compound	space group	method	remark	energy of mixing ΔE_mix (reference states: Au2Ag3 and Cu2Ag3, both in space group Immm) [meV/atom]
CuAuAg3	C2/c, No. 15	MACE-MPA-0 (machine-learned potential)	doubtful: the cell and its end members may not have kept one structure	-1.528